Compound; System; Method; Hydrogen–fluorine distance for the bond that the reaction forms [angstrom]; Mayer bond order (MBO) of the H–F bond created during the reaction
the reactant complex of the gas-phase protolysis Ta(OH)2F3 + H2O → Ta(OH)3F2 + HF; singlet; ωB97X-D3(BJ); 2.44; 0.00